Computed values

formula; symmetry; case; theory; remark; result
D019 Zr3Al(0001) slab; -; 7.5 Å thick; optB86b-vdW; -; density of states within about 0.2 eV of the Fermi level 1.806 states/eV per atom
TiSi (titanium monosilicide); -; (100) film, thickness ≈ 10 Å, Al substituted for the outermost Si; WC; -; density of states within about 0.2 eV of the Fermi level 0.690 states/eV per atom
PbGeCTe; P3m1; sheet, 1-layer-thick film; DFT (LDA); -; density of states within about 0.2 eV of the Fermi level 0.213 states/eV per atom
TiTa2Si6(001) slab; C222; 19.7 Å thick; DFT-PBEsol; -; density of states within about 0.2 eV of the Fermi level 0.487 states/eV per atom
LiIr; P-6m2; (11-20) surface, 5.3 Å film; DFT-PBEsol; -; density of states within about 0.2 eV of the Fermi level 0.762 states/eV per atom
VSnS4; C2/m; -; PBE+D3(BJ); -; "density of states within about 0.2 eV of the Fermi level 0.436 states/eV per atom; spin polarisation near the Fermi level 57.84 %; largest spin moment on one atom 0.775 μB"
TaMnIrAl; F-43m; -; DFT-PBE; doubtful; density of states within about 0.2 eV of the Fermi level 0.034 states/eV per atom
NiCu(11-20) slab; P-6m2; 3.7 Å thick; DFT-PBEsol; -; "density of states within about 0.2 eV of the Fermi level 1.043 states/eV per atom; spin polarisation near the Fermi level -63.34 %; largest spin moment on one atom 0.611 μB"
FeSn2 (iron distannide); I4/mcm; (101)-oriented surface, 10.2 Å thick; WC; not the ground state; "density of states within about 0.2 eV of the Fermi level 0.704 states/eV per atom; spin polarisation near the Fermi level -36.83 %; largest spin moment on one atom 2.119 μB"
WSiGe(010) slab; Cmmm; 4.0 Å thick; RPBE; -; density of states within about 0.2 eV of the Fermi level 0.983 states/eV per atom
TaNb3N4; Imm2; (100) surface, 5.9 Å film; DFT-r2SCAN; -; density of states within about 0.2 eV of the Fermi level 0.565 states/eV per atom
BaSi2 (barium disilicide); -; (11-20) film, thickness ≈ 10 Å, Ca substituted for the outermost Ba; DFT-PBEsol; -; density of states within about 0.2 eV of the Fermi level 0.371 states/eV per atom
Ta2VC3(001) slab; Immm; 18.6 Å thick; vdW-DF2; -; density of states within about 0.2 eV of the Fermi level 0.539 states/eV per atom
VSnS3Se; Cm; sheet, 1-layer-thick film; DFT (LDA); -; "density of states within about 0.2 eV of the Fermi level 0.473 states/eV per atom; spin polarisation near the Fermi level 44.40 %; largest spin moment on one atom 0.982 μB"
HfMoSi(001) slab; Pnma; 16.4 Å thick; DFT-PBE; -; density of states within about 0.2 eV of the Fermi level 0.535 states/eV per atom
LaPd2Ge2; I4/mmm; (100) surface, 8.8 Å film; PBEsol+SOC; -; density of states within about 0.2 eV of the Fermi level 0.642 states/eV per atom